{"formula": "CuLi₄Cl₅", "sg": "#160", "case": "neutral Li vacancy (site 1 of 4), calculated in a cell of 40 atoms", "xc": "DFT-r2SCAN", "average nearest-neighbor outward relaxation at the defect site [Å]": 0.074, "maximum change in position of a host atom [Å]": 0.379}
{"formula": "B2 CoFe", "sg": "Pm-3m", "case": "Au substituting for Co, 1 in 16", "xc": "DFT-r2SCAN", "mean density of states in a window of roughly ±0.4 eV centred on EF [states/eV per atom]": 0.501, "spin polarisation near the Fermi level [%]": -50.52, "net spin magnetisation per cell [Bohr magnetons]": 74.11, "largest atomic spin magnetic moment [Bohr magnetons]": 2.991}